We ran r2SCAN on TiMoCo6 (space group P-6m2) and found that its energy of formation is 0.01 eV per atom.